DFT results

Task: estimate the rev-vdW-DF2 result for the reaction MoOCl4* + B* → MoOCl3* + BCl* on Mo(110) precovered with 23.2 B per nm² (1.12 nm² cell) (remark: the barrier may be too high, as the path starts above the reactants' lowest state; DFT didn't follow the whole path).
Answer: breaking Mo-Cl bond distance at the TS 2.29 angstrom, chlorine-boron distance in the activated complex (bond being formed) 3.32 angstrom, abs(ν_imag) at the TS, rigid slab 14 1/cm, transition-state net Bader charge of the adsorbate -1.21 e and zero-point energy contribution to the forward activation barrier 0.00 eV